Compound	Symmetry	System	Method	Minimum optical phonon frequency ω_min at the Γ point (imaginary modes negative) [cm-1]
In2PAs	P-4m2	+2% biaxial strain in the (100) plane	DFT-LDA	60.86